Calculated properties

Formula  Case  Theory  Remark  Minimum E_seg with respect to an equivalent bulk MoSi2 site (negative if bound) [eV]
interstitial H at the (112)[1-10] symmetric tilt grain boundary in C11b MoSi2  GB solute coverage = 1.22 atoms nm⁻²  PBEsol  not checked against measurements  -0.97